Simulation summary

Q: What does r2SCAN give for RbTlIn2I4 (space group P2/m) (remark: doubtful)?
A: The hole mass (harmonic mean over directions) is 0.376 m_e.

Q: What does HISS+SOC give for a (010)-oriented PtPdTe2Se2 surface (space group Pc, no. 7) (13.0 Å film) (remark: doubtful: it includes the strain energy of another functional's geometry)?
A: The surface energy is 0.04 J/m².

Q: What does SevenNet-0 (machine-learned potential) give for a neutral O interstitial in B6PAs3Sb2 (space group P3m1) (48-atom cell, from the pure elements)?
A: The defect formation energy is -2.21 eV.

Q: What does PBEsol give for the V_Co^0 defect (14-fold site) in Fe5Co6Si (space group Immm, no. 71) (24-atom cell, from the pure elements)?
A: The defect formation energy is 1.39 eV.

Q: What does r2SCAN give for the (11-20) surface of PtCu2 (space group P-3m1) (5.3 Å film)?
A: The surface energy is 1.93 J/m².

Task: estimate the r2SCAN+SOC result for La2IrPt3Ga4 (space group C222, no. 21).
Answer: density of states within about 0.4 eV of the Fermi level 0.519 states/eV per atom

Task: estimate the BLYP result for HfZr5Cu10 (space group I4/mmm, no. 139).
Answer: density of states within about 0.4 eV of the Fermi level 0.644 states/eV per atom

Task: estimate the HSE06 result for a (100)-oriented SrSeO3 surface (space group Pnma, no. 62) (18.7 Å film).
Answer: ionization potential 6.44 eV

Q: What does optB86b-vdW give for a (110)-oriented BeCdO2 surface (space group I-42d, no. 122) (6.5 Å film) (remark: doubtful: it includes the strain energy of another functional's geometry)?
A: The surface energy is 1.19 J/m².

Task: estimate the HSE06 result for a (010)-oriented CdHgSe2 surface (space group Cm, no. 8) (8.7 Å film).
Answer: electron affinity 4.37 eV

Task: estimate the BEEF-vdW result for a (110)-oriented NbCo2Ga surface (space group Fm-3m, no. 225) (8.3 Å film) (remark: doubtful).
Answer: work function 4.59 eV

Task: estimate the r2SCAN result for ZrTaIr2 (space group P4/mmm, no. 123).
Answer: lattice constant a 2.988 Å and lattice constant c 7.527 Å

Task: estimate the MS1 result for a neutral Rb vacancy (6-fold site) in Rb4NiO4 (space group C2/m) (36-atom cell).
Answer: density of states within about 0.4 eV of the Fermi level 0.363 states/eV per atom, spin polarisation near the Fermi level -69.58 %, net spin moment of the cell 9 μB and largest spin moment on one atom 1.045 μB

Task: estimate the r2SCAN result for the V_Al^0 defect (next to 13 Cu and 1 Ru) in RuCu8Al3 (space group P3m1, no. 156) (48-atom cell).
Answer: mean outward shift of the defect site's first shell of neighbours -0.057 Å and largest shift of a host atom 0.272 Å

Q: What does PBEsol give for a (010)-oriented SiGe2N4 surface (space group P2_1/m, no. 11) (6.0 Å film)?
A: The ionization potential is 6.25 eV.

Task: estimate the HSE06 result for the P_i^0 defect in Y2Pt6P (space group C2/m, no. 12) (36-atom cell, from the pure elements) (remark: doubtful: it includes the strain energy of another functional's geometry).
Answer: defect formation energy 1.33 eV

Q: What does PBEsol give for CsKC2N10O4 (space group P1, no. 1)?
A: The energy of mixing from KCN5O2 and CsCN5O2 in the Cc structure is 2.376 meV/atom.

Task: estimate the HSE06+D3 result for a sheet of Re2SSe3 (space group P-1, no. 2) (1 layer).
Answer: calculated band gap 2.00 eV

Q: What does PET-OMat-S (machine-learned potential) give for Cs3Au2Br (space group P4/mmm, no. 123)?
A: The volume is 42.2 Å³ per atom.

Q: What does r2SCAN+D3(BJ) give for Zr2TaTe6 (space group C2/m)?
A: The density of states within about 0.4 eV of the Fermi level is 0.441 states/eV per atom.

Task: estimate the PBEsol result for the Ni_Mn defect in GdV4Mn3O12 (space group Im-3, no. 204) (1 in 6).
Answer: lattice constant a 7.334 Å, mean distance from the doped site to its 4 nearest neighbours 1.913 Å and change in volume per atom -1.108 %

Task: estimate the PBEsol result for the V_Nb^0 defect (site 1 of 3) in TaNb2C3 (space group C2/m, no. 12) (36-atom cell, from the pure elements).
Answer: defect formation energy 4.72 eV

Q: What does r2SCAN give for Ca2Au2MgZn3Ga2 (space group C2, no. 5)?
A: The mean distance from Zn to its 8 nearest neighbours is 2.779 Å and the mean distance from Mg to its 8 nearest neighbours is 2.819 Å.

Q: What does HSE06 give for WRu2Zn (space group Fm-3m, no. 225) (remark: doubtful: it includes the strain energy of another functional's geometry)?
A: The energy of formation is -0.26 eV per atom.